{"formula": "Sr2FeNbO6", "sg": "P21/c", "case": "neutral Nb-on-Fe antisite, 40-atom cell", "xc": "r2SCAN meta-GGA", "remark": "not the ground state", "net spin magnetic moment per cell [μB]": 13, "maximum local spin moment [μB]": 3.844}
{"formula": "SrCuGe", "sg": "P6₃/mmc", "case": "(112̄0) facet, thickness t = 4.1 Å", "xc": "DFT-LDA", "remark": "doubtful: it includes the strain energy of another functional's geometry", "specific surface energy [J/m²]": 1.19}